When Sr2CuP2O8 [C2/m, No. 12] is calculated with r2SCAN, the formation energy is -2.69 eV per atom. When PuLaCs2Se4 [P2/m, No. 10] is calculated with r2SCAN+rVV10, the formation energy is -1.96 eV per atom. When Rb2CeSnTe4 [P2/m] is calculated with r2SCAN+rVV10, the formation energy is -1.13 eV per atom. We ran r2SCAN on Fe4RhPd4 [I4/mmm] and found that its formation energy is -0.09 eV per atom. We ran r2SCAN+rVV10 on PaSrNa2S4 [I-4m2, No. 119] and found that its formation energy is -1.89 eV per atom. When uranium oxysulfide [P4/nmm, No. 129] is calculated with r2SCAN, the formation energy is -2.83 eV per atom. We ran r2SCAN on CuPt4 [I4/m, No. 87] and found that its formation energy is -0.09 eV per atom. When BiCs4SbCl12 [I4_1/amd, No. 141] is calculated with r2SCAN+rVV10, the formation energy is -1.74 eV per atom.